Computed values

| crystal | space group | system | functional | result |
|---|---|---|---|---|
| N7Nb2Ti5 | C2/m | neutral vacant Ti site (Va_Ti) (site 1 of 3), 42-site supercell, all Δμ = 0 relative to the elemental phases | DFT (PBE) | defect formation enthalpy ΔHf 2.4 eV |
| Al2CoMn | P4/mmm | (110) face, film thickness 7.9 Å | SevenNet-l3i5 (machine-learned potential) | E_surf 1.7 J/m2 |